{"formula": "amorphous HfO2 on single-layer WSe2", "case": "Se vacancy (charge -1; spin moment 1 μB; 1.6 Å into the monolayer WSe2 from the interface; nearest its centre are W at 2.4 Å, W at 2.5 Å and W at 2.6 Å) in a stack", "xc": "PBEsol on HSE06+D3(BJ) geometries", "remark": "atoms' shifts narrowly missed their lab check; one small model of the interface", "initial-state W 4f binding-energy shift caused by the defect (one atom 2.4 Å from the defect's centre) [eV]": -0.40, "initial-state W 4f binding-energy shift caused by the defect (one atom 2.5 Å from the defect's centre) [eV]": -0.62, "initial-state W 4f binding-energy shift caused by the defect (one atom 2.6 Å from the defect's centre) [eV]": -0.54, "initial-state Se 3d binding-energy shift caused by the defect (mean over 2 atoms 3.1 Å from the defect's centre) [eV]": -0.31, "initial-state Se 3d binding-energy shift caused by the defect (mean over 2 atoms 3.2 Å from the defect's centre) [eV]": -0.32, "initial-state Se 3d binding-energy shift caused by the defect (mean over 2 atoms 3.3 Å from the defect's centre) [eV]": -0.32}